At the PBEsol level, Mn substituting for Si at the tetragonal WSi₂(110)/Ti-terminated TiN(111) coincidence interface (area per solute 0.71 nm², supercell with 4:9 surface cells, rotation angle 0.2°, in-plane strains in TiN of 1.2% and 0.4%) (remark: not checked against measurements; an idealized interface, with no sites tried inside the TiN) shows a segregation energy from a substitutional site in bulk WSi2 (negative if bound) (most stable site) of -0.56 eV.